When γ-InSe (R3m) doped with N on 6.25% of the Se sites (1.1×10²¹ cm⁻³) (layered bulk, ordered neutral dopant array, 3m site with 3 nearest In in its layer's upper half along z, undoped-host r2SCAN+rVV10 cell, no SOC) is calculated with TASK on r²SCAN+rVV10 geometries (remark: not checked against measurements; another form is close in energy, and other methods may prefer it; its carriers are neither clearly free nor bound; the valence band edge is ill-defined), the calculated mean position of the minority-spin N p level in the band gap with respect to the valence band top is 0.24 eV, the calculated bottom of the minority-spin nitrogen p level in the gap above the valence band edge is 0.09 eV, the calculated upper band edge of the in-gap N p level (minority spin) above the VB edge is 0.35 eV, the minority-spin in-gap N p level occupation is 0.0 % and the fraction of the minority-spin N p in-gap state localized on N is 43 %.